When Mg<sub>2</sub>Y<sub>2</sub>HgAu<sub>3</sub> [I4mm, #107] is calculated with DFT (LDA), the mean density of states in a window of roughly ±0.2 eV centred on E<sub>F</sub> is 0.530 states/eV per atom.